{"compound": "hexagonal ordered W0.5Mo0.5N", "space_group": "P63/mmc", "method": "PET-OMAD-S (machine-learned potential)", "energy relative to the P3m1 order with 12% unlike pairs [meV/atom]": 44.33}